{"compound": "the gas-phase dissociation BMe(NEtMe)⁺ → BMe⁺ + NEtMe", "method": "ωB97M-V//ωB97X-D3(BJ)", "remark": "not checked against measurements", "ΔE_diss(0 K) [eV]": 7.39}
{"compound": "In-O bond breaking by H2O in the water-solvated In(OH)2(H2O)-OIn(OH)2(H2O) cluster model of In2O3", "system": "model with 3 extra explicit waters, bond hydrolysis in pure water", "method": "ωB97M-V/C-PCM//B3LYP-D4", "remark": "this method missed its lab check; the metal has fewer neighbors than in many solids, so may react far more easily than its film; the metal may hold too few waters; ωB97M-V's barriers on metals are below measured ones; forms with a further bridge, which can be much lower, were left out", "Δ‡G at 25 °C (greatest increase from the reactants or any preceding local minimum) [kJ mol⁻¹]": 46.9, "log10 of the reaction rate per bond in 1/s from the Eyring equation for pure water at 25 °C": 4.6}
{"compound": "ferroelectric LiTaO3", "space_group": "R3c", "system": "Mg_Ta", "method": "r2SCAN", "remark": "this charge state isn't settled", "nearest-neighbour Mg–O distance, charge state +3 [Å]": 1.90, "Mg off-site displacement, q = +3 [Å]": 0.38, "nearest-neighbour Mg–O distance, charge state +1 [Å]": 1.88, "Mg off-site displacement, q = +1 [Å]": 0.54, "nearest-neighbour Mg–O distance, charge state 0 [Å]": 1.90, "Mg off-site displacement, q = 0 [Å]": 0.45}
{"compound": "Si(nPr)(OMe)3 adsorbed on amorphous SiO2 with 4.1 OH per nm²", "system": "associative (non-dissociative) adsorption at 0.69 nm⁻²", "method": "rev-vdW-DF2//r²SCAN+rVV10", "remark": "the same calculation in r2SCAN+rVV10 missed its lab check; one small patch, and a learned potential made the glass; the surface is metastable, as it has a lower form", "electronic adsorption energy ΔE_ads, exothermic negative [eV]": -1.36}
{"compound": "N_O in amorphous In-Ga-Zn-O (In:Ga:Zn = 5:1:6)", "system": "on the oxygen site formerly bound to zinc at 1.97 and 2.33 Å and to indium at 2.05 and 2.12 Å", "method": "HSE06 (relaxed in HSE06)", "remark": "a learned potential made the glass; not checked against measurements, and a related check on crystals missed; one site in one model", "(+/0) donor level below the conduction band [eV]": 0.62, "(0/-) acceptor level below the conduction band [eV]": 0.72, "(+/-) transition level above the valence band [eV]": 1.55, "(+/0) donor level above the valence band [eV]": 1.60, "(0/-) acceptor level above the valence band [eV]": 1.50}
{"compound": "gas-phase silylation reaction CuCl + Si2H6 → Cu(SiH3) + SiH3Cl", "method": "transition-state theory with Eckart tunneling on ωB97M-V//ωB97X-D3(BJ)", "remark": "not checked against measurements; overstated, as the saddle lies below the reactants", "log₁₀[k∞(100 °C)/(cm³ molec⁻¹ s⁻¹)]": -10.8, "log₁₀[k∞(200 °C)/(cm³ molec⁻¹ s⁻¹)]": -11.2, "log₁₀[k∞(300 °C)/(cm³ molec⁻¹ s⁻¹)]": -11.5, "log₁₀[k∞(400 °C)/(cm³ molec⁻¹ s⁻¹)]": -11.7}
{"compound": "zircon-type HfSiO4", "system": "v_Si, charge 0, spin 1, about C1 symmetry, nucleus: Si with 4 O at 1.62 to 1.64 Å, 3.08 Å from the atom with the most spin", "method": "DD-PBE0 on HSE06 geometries", "remark": "a lower, rearranged state exists; the state is in doubt", "net spin within the atom's Voronoi cell [electrons]": 0.000}
{"compound": "the aqueous half-reaction [Ce(C3H3O4)(OH)(H2O)6]²⁺ + H2O + e⁻ ⇌ [Ce(C3H2O4)(H2O)8]⁺", "system": "ligand, in any protonation state: malonate", "method": "LC-ωPBE-D3(BJ)/SMD//B3LYP-D4 with no outer waters and a literature proton hydration energy", "remark": "the same calculation in ωB97M-V/SMD missed its lab check; the method's mean absolute error on like measurements is 0.44 V", "E° vs SHE [V]": 2.10}
{"compound": "the gas-phase dissociative electron attachment e⁻ + Rh(cod) → Rh⁻ + cod", "system": "cod: 1,5-cyclooctadiene", "method": "ωB97M-V//ωB97X-D3(BJ)", "remark": "not checked against measurements; an atom's spin-orbit lowering may be too small", "thermochemical threshold Eth(0 K) [eV]": 1.74}
{"compound": "gas-phase reaction AlH2Br → AlH2 + Br", "method": "r²SCAN+rVV10//PBE0-D3(BJ)", "remark": "not checked against measurements", "heat of reaction, ΔH, at 298 K [kJ mol⁻¹]": 427.6}
{"compound": "H-covered Si(100)-p(2×1) with all dimers doubly occupied (one H per dimer Si)", "system": "C atom (in C2H6N; bonded to 3 H and N; one of 2 alike) of the adsorbed product of the step Si-H* + HfCp(NMe2)3 → Si-NMe2* + HfH(C5H5)(NMe2)2, surface coverage 0.85 nm⁻²", "method": "r²SCAN+rVV10", "remark": "the product may have lower forms", "minimum C–H bond length [Å]": 1.09, "d_max(C–H) [Å]": 1.10, "carbon–nitrogen bond length [Å]": 1.45, "height above the topmost non-hydrogen atom of the adsorbate-free surface [Å]": 2.0}
{"compound": "wurtzite-type GaN with lithium substituted on 2.08% and hafnium on 4.17% of the cation sites", "system": "σ = 0, monodomain, single SQS configuration, Ga45Hf2LiN48", "method": "r2SCAN", "remark": "the same calculation in r2SCAN+rVV10 missed its lab check", "piezoelectric coefficient d33 [pm/V]": 3.2, "piezoelectric coefficient d31 [pm/V]": -1.6, "piezoelectric coefficient d15 [pm/V]": -3.0, "effective piezoelectric coefficient d33,f of a clamped film along c [pm/V]": 2.37}